Fe$_3$CoPd$_2$ (P4/mmm), on the lattice of Fe3CoNi2 | rVV10 | N(E) within ~0.2 eV of E$_F$: 1.122 states/eV per atom | spin polarization P close to the Fermi level: 28.89 % | maximum local spin moment: 2.502 μB
ordered In$_{0.25}$Al$_{0.75}$As (Amm2) | PBEsol (remark: without LO-TO splitting) | maximum zone-center phonon frequency (no LO-TO splitting): 362 cm-1